With r²SCAN, we obtain for an O atom (bonded to 3 In and 1 Zn; to 2 In and 1 Zn without the defect; 3.18 Å from the defect) at interstitial H (charge -1; as a hydroxyl; nearest metals Zn at 2.5 Å, In at 2.7 Å, In at 2.9 Å, In at 2.9 Å and In at 3.1 Å) in non-crystalline In-Zn oxide of metal composition In:Zn = 5:1 (remark: not checked against measurements; a learned potential made the glass; it may ionize in a larger cell; metals trap two of the electrons, and in HSE06 such forms are almost never as stable as charge +1; includes a lasting rearrangement of the glass; without the cell's charged background, about 0.2 eV higher per unit of positive charge; with the core hole its sign may differ) an O 1s binding energy shift in the initial-state approximation, relative to the O mean in the pristine film of 0.04 eV and an O 1s binding energy shift in the initial-state approximation, relative to the same atom without the defect of 0.26 eV.
With r²SCAN, we obtain for an O atom (bonded to 3 In and 1 Ga; 3.18 Å from the defect) at an O vacancy with one H 4.3 Å away (charge +1; as H on metal; the missing O was bonded to 1 In and 2 Ga; the metals nearest to the vacant site are Ga at 1.9 Å, In at 2.0 Å, Ga at 2.3 Å, In at 2.9 Å and Ga at 3.5 Å) in non-crystalline In-Ga oxide of metal composition In:Ga = 1:2 (remark: not checked against measurements; a learned potential made the glass; without the cell's charged background, about 0.2 eV higher per unit of positive charge; with the core hole its sign may differ) an O 1s binding energy shift in the initial-state approximation, relative to the O mean in the pristine film of 0.29 eV and an O 1s binding energy shift in the initial-state approximation, relative to the same atom without the defect of 0.07 eV.
With r²SCAN, we obtain for an O atom (bonded to 4 Zn; 3.81 Å from the defect) at interstitial H (charge +1; as a hydroxyl; nearest metals Zn at 2.4 Å, Zn at 2.4 Å, Zn at 2.6 Å, Zn at 2.6 Å and In at 2.6 Å) in non-crystalline In-Zn oxide of metal composition In:Zn = 1:3 (remark: not checked against measurements; a learned potential made the glass; without the cell's charged background, about 0.2 eV higher per unit of positive charge; with the core hole its sign may differ) an O 1s binding energy shift in the initial-state approximation, relative to the O mean in the pristine film of 0.47 eV and an O 1s binding energy shift in the initial-state approximation, relative to the same atom without the defect of 0.36 eV.
With r²SCAN, we obtain for an O atom (bonded to 2 Ga and 1 Zn; 3.25 Å from the defect) at an O vacancy holding one H (charge -1; as H on metal; the missing O was bonded to 1 In, 2 Ga and 1 Zn; nearest metals Ga at 1.7 Å, Zn at 2.1 Å, In at 2.3 Å, Ga at 2.6 Å and Ga at 3.4 Å) in non-crystalline In–Ga–Zn oxide with [In]:[Ga]:[Zn] = 1:4:1 (remark: not checked against measurements; a learned potential made the glass; metals trap two of the electrons, and in HSE06 such forms are almost never as stable as charge +1; includes a lasting rearrangement of the glass; without the cell's charged background, about 0.2 eV higher per unit of positive charge; with the core hole its sign may differ) an O 1s binding energy shift in the initial-state approximation, relative to the O mean in the pristine film of -0.48 eV and an O 1s binding energy shift in the initial-state approximation, relative to the same atom without the defect of 0.04 eV.